DFT results

compound; functional; calculated minimum direct band gap [eV]; experimental value
ordered chalcopyrite ZnSnP2; optB88-vdW; 0.754; band gap 1.45 eV (chalcopyrite)